First-principles data

Ba2Fe2OS2F2 (I4/mmm) by WC -> D(E) averaged from about 0.4 eV below to about 0.4 eV above EF 0.365 states/eV per atom, spin polarization ratio near the Fermi energy -70.01 %, largest on-site spin moment 3.475 μB
PtGaGe (F-43m, No. 216), Au at the Pt position, substitution level 1/8 by HSE (remark: doubtful) -> substitutional energy 1.37 eV
LiSbO₃ (R-3c, No. 167), (11-20)-oriented surface, 10.4 Å thick by DFT-LDA (remark: doubtful: it includes the strain energy of another functional's geometry) -> surface energy γ 1.80 J m⁻²
YHfNi₂Al₄ (Amm2, No. 38), (010)-oriented surface, 10.1 Å thick by r²SCAN+rVV10 -> surface energy γ 2.11 J m⁻²
kesterite-type Cu₂ZnSnSe₄, Sc at the Cu position (site 1 of 2), substitution level 1/10 by GGA-PBEsol (remark: doubtful) -> substitutional energy -1.65 eV
Pt3Pd7 (C2/m) by EAM (force field) -> lowest zone-centre optic mode frequency (negative when imaginary) 68.55 cm⁻¹
TaSn2S2Se4 (P3m1), neutral Se vacancy (site 3 of 4), 36-atom cell, from the pure elements by r²SCAN+D3(BJ) -> energy of formation 1.60 eV
HgAl₂SeTe₃ (P1, No. 1), Sb at the Se position, substitution level 1/5 by r²SCAN+rVV10 (remark: doubtful: it includes the strain energy of another functional's geometry) -> substitutional energy 2.10 eV